{"formula": "(101) surface of α-cristobalite SiO2 with a single-silanol density of 4.9 nm⁻²", "case": "C atom (in a molecule with no bond to the surface; bonded to 2 H and 2 C; one of 2 alike) of intact adsorbed (benzene)(1,3-cyclohexadiene)ruthenium, coverage = 0.61/nm2", "xc": "r2SCAN ΔSCF on r2SCAN+rVV10 geometries", "remark": "not checked against measurements", "core-level C 1s binding-energy shift (relative to C bonded to 2 H and 2 C in gaseous Ru(C6H6)(chd)) [eV]": 0.25, "initial-state part of the C 1s shift (relative to C bonded to 2 H and 2 C in gaseous Ru(C6H6)(chd)) [eV]": 0.73, "final-state (screening) part of the C 1s shift (relative to C bonded to 2 H and 2 C in gaseous Ru(C6H6)(chd)) [eV]": -0.48}